Computed values

Formula, Space group, Method, Excess enthalpy over a mechanical mixture of F-43m CdTe and F-43m HgTe [meV atom⁻¹]
ordered Cd0.5Hg0.5Te, P-4m2, DFT-LDA, 4.314